1. gaseous ZnEt2(py), name: diethyl(pyridine)zinc: binary-encounter-Bethe (BEB) theory on G0W0 levels//ωB97X-D3(BJ) (remark: this method missed its lab check) peak total electron-impact ionization cross section 28.5 Å²
2. H-terminated Ge(111) (one H per surface Ge atom), etch step (*Ge)GeH3 + *Ge-H → *Ge + *Ge + GeH4(g) (GeH4 leaving, with a neighbour's H; once the site has reacted with 2 H2), 1.25 nm² supercell: rev-vdW-DF2//r2SCAN+rVV10 (remark: r2SCAN+rVV10 missed its lab check on barriers; may include the relief of strain in an etched pit) reverse barrier (from the adsorbed products) 0.55 eV